Calculations on hafnium vanadium carbide (Hf₂VC₃) (I4/mmm, tetragonal) with DFT-PBE yield a DOS near EF (about ±0.2 eV) of 0.371 states/eV per atom.

With rev-vdW-DF2, we obtain for tin platinum telluride (SnPtTe₄) (P2/m, monoclinic) a DOS near EF (about ±0.2 eV) of 0.388 states/eV per atom.

Calculations on a sheet of NbTe2 with DFT-PBEsol yield a DOS near EF (about ±0.2 eV) of 0.733 states/eV per atom.

With DFT (LDA), we obtain for ordered Mg₀.₂₅Zn₀.₇₅Se (Pm-3m, cubic) (remark: doubtful) a DOS near EF (about ±0.2 eV) of 0.259 states/eV per atom.